Computed values

Task: estimate the r2SCAN result for orthorhombic ZnPt3Sr3 (Cmcm, #63).
Answer: elastic modulus c11 111 GPa, elastic modulus c12 45.4 GPa, elastic modulus c13 49.3 GPa, elastic modulus c22 88.1 GPa, elastic modulus c23 51.3 GPa and elastic modulus c33 106 GPa

Q: What does r2SCAN+U give for CaW2O6 (P1)?
A: The elastic modulus c11 is 243 GPa, the elastic modulus c12 is 154 GPa, the elastic modulus c13 is 68.2 GPa, the elastic modulus c22 is 274 GPa, the elastic modulus c23 is 70.6 GPa and the elastic modulus c33 is 370 GPa.

Task: estimate the r2SCAN+rVV10 result for monoclinic ordered AuTe0.5Se0.5 (Cm, #8).
Answer: elastic modulus c11 38.7 GPa, elastic modulus c12 16.8 GPa, elastic modulus c13 25.4 GPa, elastic modulus c22 109 GPa, elastic modulus c23 37.1 GPa and elastic modulus c33 52.8 GPa

Q: What does r2SCAN give for orthorhombic Al6Cu6Ca (Immm, #71)?
A: The elastic modulus c11 is 217 GPa, the elastic modulus c12 is 51.1 GPa, the elastic modulus c13 is 65.5 GPa, the elastic modulus c22 is 257 GPa, the elastic modulus c23 is 37.2 GPa and the elastic modulus c33 is 238 GPa.

Q: What does r2SCAN give for monoclinic RhCr3As4 (P2/m, #10)?
A: The elastic modulus c11 is 177 GPa, the elastic modulus c12 is 80.5 GPa, the elastic modulus c13 is 85.4 GPa, the elastic modulus c22 is 184 GPa, the elastic modulus c23 is 81.9 GPa and the elastic modulus c33 is 174 GPa.

Task: estimate the r2SCAN+rVV10 result for monoclinic SnAgLaTe3 (P21/m, #11).
Answer: elastic modulus c44 16.2 GPa, elastic modulus c55 15.8 GPa, elastic modulus c66 42.0 GPa, elastic modulus c15 -6.6 GPa, elastic modulus c25 -2.3 GPa and elastic modulus c35 -10.4 GPa

Q: What does r2SCAN give for rhombohedral PdCr2C (R3m, #160)?
A: The elastic modulus c11 is 249 GPa, the elastic modulus c12 is 97.7 GPa, the elastic modulus c13 is 107 GPa, the elastic modulus c33 is 278 GPa, the elastic modulus c44 is 43.4 GPa and the elastic modulus c14 is -0.8 GPa.

Q: What does r2SCAN+U give for monoclinic MnZnF5 (C2/c, #15) (remark: elastically unstable)?
A: The elastic modulus c46 is 12.3 GPa.